Computed values

Crystal & Symmetry & System & Theory & Γ$_{4ph}$/Γ$_{total}$ of heat-carrying phonons at room temperature (r2SCAN, BTE) [%] & Thermal-conductivity-weighted median phonon mean free path at room temperature from r2SCAN BTE calculations [nm] \\
\hline
Sc$_{3}$AsTe$_{3}$ & I4$_{1}$32, no. 214 & temperature: 300 & r²SCAN & 4.6 & 103.4 \\
CuHg2InSe4 & I-42m & temperature: 300 & r²SCAN & 35.4 & 14.0 \\
Y4AuTe3 & Pm-3m & temperature: 300 & r²SCAN+rVV10 & 20.9 & 15.2 \\
LaInO & P4/nmm, no. 129 & temperature: 300 & r²SCAN & 12.5 & 3.5 \\
Sn$_{3}$Te$_{4}$ & Cmmm, no. 65 & temperature: 300 & r²SCAN & 14.0 & 3.8 \\
Hg$_{2}$CdTe$_{2}$S & Imm2, no. 44 & temperature: 300 & r²SCAN+rVV10 & 42.9 & 5.9 \\
ScAsS & Pnma, no. 62 & temperature: 300 & r²SCAN+rVV10 & 12.6 & 16.6 \\
Mn$_{5}$PdS$_{8}$ & C2/m, no. 12 & temperature: 300 & r²SCAN & 5.0 & 61.3 \\